First-principles data

According to r2SCAN+rVV10, a Pca2_1 Hf₀.₅Zr₀.₅O₂(111) ferroelectric capacitor with Ir(111) electrodes under short-circuit boundary conditions (6 cation planes thick, ordered alloy, fcc Ir strained to fit the film, abrupt single-domain model, polarization counted from cubic fluorite, with 1/2 O removed for each outermost cation at its top interface) (remark: not checked against measurements; such voltages were far off in lab checks, mostly with the wrong sign) has a built-in voltage (Φ_Bn,top − Φ_Bn,bottom)/q at D = 0 of -0.19 V.
According to LDA on r2SCAN+rVV10 geometries, a shorted capacitor of polar (Pca21) HfO2 (001) between Ti-ended TiN(111) electrodes (8 cation planes thick, rock-salt TiN strained to fit the film, abrupt single-domain model, polarization counted from cubic fluorite, with 1 O added for each outermost cation at its top interface) (remark: not checked against measurements; such voltages were far off in lab checks, mostly with the wrong sign) has a built-in voltage (Φ_Bn,top − Φ_Bn,bottom)/q at D = 0 of 0.02 V.
According to PBEsol on r2SCAN+rVV10 geometries, a shorted capacitor of polar (Pca21) Hf0.5Zr0.5O2 (111) between Pt(111) electrodes (6 cation planes thick, ordered alloy, fcc Pt strained to fit the film, abrupt single-domain model, polarization counted from cubic fluorite, with 1 O removed for each outermost cation at its top interface) (remark: not checked against measurements; an electrode reconstructed; such voltages were far off in lab checks, mostly with the wrong sign) has a built-in voltage (Φ_Bn,top − Φ_Bn,bottom)/q at D = 0 of -0.82 V.
At the LDA on r2SCAN+rVV10 geometries level, a short-circuited TaN(111)/Hf₀.₅Zr₀.₅O₂(001)/TaN(111) capacitor with a polar Pca2_1 film and Ta-terminated electrodes (8 cation planes thick, ordered alloy, rock-salt TaN strained to fit the film, abrupt single-domain model, polarization counted from cubic fluorite, with 1/2 O removed for each outermost cation at its top interface) (remark: not checked against measurements; an electrode reconstructed; such voltages were far off in lab checks, mostly with the wrong sign) shows a built-in voltage (Φ_Bn,top − Φ_Bn,bottom)/q at D = 0 of -0.41 V.